Simulation summary

HSiMe(NMe2)2 precursor at a process temperature of 100 °C
functional: PySCF (B3LYP, small basis)
oxide-surface transition-state energy: 0.38 eV
reaction energy on oxide: -0.69 eV
log10 of the dose required to coat the hole (Pa·s): 8.51
log10 of the coated area fraction on the slower surface: -11.1

SiMe3(OiPr), 220 °C
functional: B3LYP-D3(BJ)
oxide-surface transition-state energy: 0.98 eV
reaction energy on oxide: -0.29 eV

Me2BCl at 100 °C
functional: our DFT code (PBE-D3)
oxide-surface transition-state energy: 0.15 eV
reaction energy on oxide: -0.37 eV
log10 of the selectivity toward oxide: -3.60
log10 of the dose required to coat the hole (Pa·s): 1.38

BMe(CF3)Cl, 100 °C
functional: B3LYP-D3(BJ)
oxide-surface transition-state energy: 0.09 eV
reaction energy on oxide: -0.64 eV

(CH3)3GeN(CH3)2 (T = 200 °C)
functional: our DFT code (PBE-D3)
oxide-surface transition-state energy: 0.00 eV
reaction energy on oxide: -0.55 eV
log10 of the selectivity toward oxide: 7.96
log10 of the coated area fraction on the slower surface: -7.47

methyl dimethylthioborinate at a temperature of 150 °C
functional: B3LYP-D3(BJ)
oxide-surface transition-state energy: 0.42 eV
reaction energy on oxide: -0.55 eV

methyl dimethylthioborinate at a temperature of 200 °C
functional: B3LYP-D3(BJ)
oxide-surface transition-state energy: 0.42 eV
reaction energy on oxide: -0.55 eV

SiMe(tBu)(iPr)(OMe), 240 °C
functional: PySCF (B3LYP, small basis)
oxide-surface transition-state energy: 1.24 eV
reaction energy on oxide: -0.26 eV
log10 of the selectivity toward oxide: 5.80

SnMe(NMe2)2(N1CCC1), 200 °C
functional: B3LYP-D3(BJ)
oxide-surface transition-state energy: -0.63 eV
reaction energy on oxide: -0.78 eV

dimethylsilyl methyl ether at 200 °C
functional: B3LYP-D3(BJ)
oxide-surface transition-state energy: 0.85 eV
reaction energy on oxide: -0.28 eV

bis(methylamino)dimethylgermane at 330 °C
functional: B3LYP-D3(BJ)
oxide-surface transition-state energy: -0.03 eV
reaction energy on oxide: -0.59 eV

BMe2(SMe), 450 °C
functional: B3LYP-D3(BJ)
oxide-surface transition-state energy: 0.42 eV
reaction energy on oxide: -0.55 eV

GeH2Me(NMe2), 100 °C
functional: B3LYP-D3(BJ)
oxide-surface transition-state energy: 0.00 eV
reaction energy on oxide: -0.49 eV

SiH(CH3)Cl2 at a process temperature of 300 °C
functional: our DFT code (PBE-D3)
oxide-surface transition-state energy: 0.46 eV
reaction energy on oxide: -0.26 eV
log10 of the selectivity toward oxide: -5.76
log10 of the dose required to coat the hole (Pa·s): 1.38

trimethylsilyl compound Me3Si–N(CC(F)(F)F)CC(F)(F)F at 100 °C
functional: B3LYP-D3(BJ)
oxide-surface transition-state energy: 0.88 eV
reaction energy on oxide: -0.76 eV

SiH3NHCH3 at 250 °C
functional: B3LYP-D3(BJ)
oxide-surface transition-state energy: 0.35 eV
reaction energy on oxide: -0.63 eV